{"formula": "(100)-oriented SrBiO₂Br surface", "sg": "Cmcm, No. 63", "case": "5.9 Å slab", "xc": "hybrid DFT (HSE06)", "conduction band minimum below the vacuum level [eV]": 3.55}
{"formula": "(112̄0)-oriented Zr₂Rh₂BiSb surface", "sg": "R3m, No. 160", "case": "4.5 Å slab", "xc": "DFT-PBE", "conduction band minimum below the vacuum level [eV]": 3.74}
{"formula": "Ga2SeS", "sg": "P-3m1", "case": "sheet, 2 layers", "xc": "HSE06@PBE", "conduction band minimum below the vacuum level [eV]": 3.69}
{"formula": "Cu2GaBSe4", "sg": "I-4", "case": "(100) surface, 10.7 Å film", "xc": "DFT (LDA)", "conduction band minimum below the vacuum level [eV]": 5.27}
{"formula": "ScBiSb₂Te₆", "sg": "Cm, No. 8", "case": "2D sheet, 1L", "xc": "hybrid DFT (HSE06)", "remark": "doubtful", "conduction band minimum below the vacuum level [eV]": 4.51}
{"formula": "(101̄1)-oriented CaMg₂Sb₂ surface", "sg": "P3̄m1, No. 164", "case": "17.7 Å slab", "xc": "DFT-PBEsol", "conduction band minimum below the vacuum level [eV]": 4.12}
{"formula": "CdCl₂", "sg": "R3̄m, No. 166", "case": "2D sheet, N = 4 layers", "xc": "PBE+D3(BJ)", "conduction band minimum below the vacuum level [eV]": 4.36}
{"formula": "GeHfO4", "sg": "P21/m", "case": "(010) surface, 7.8 Å film", "xc": "HSE06@PBE", "conduction band minimum below the vacuum level [eV]": 2.94}
{"formula": "KLuS2", "sg": "R-3m", "case": "(11-20) surface, 6.0 Å film", "xc": "DFT (r2SCAN)", "conduction band minimum below the vacuum level [eV]": 2.17}
{"formula": "Sb₂Se₂Te", "case": "Bi-on-Te substitution (Bi_Te) in a sheet, 1 out of 7", "xc": "hybrid DFT (HSE06)", "remark": "doubtful: the k-points may have missed a band edge, or a crossing of bands", "conduction band minimum below the vacuum level [eV]": 5.62}
{"formula": "CdI2-type SnSe₂", "case": "2D sheet, N = 2 layers", "xc": "DFT (LDA)", "conduction band minimum below the vacuum level [eV]": 5.45, "expt.": "SnSe2 (P-3m1): electron affinity 5.18 eV (n-type)"}
{"formula": "AlH3", "sg": "R-3c", "case": "(11-20) surface, 4.5 Å film", "xc": "PBEsol+D3(BJ)", "conduction band minimum below the vacuum level [eV]": 3.44}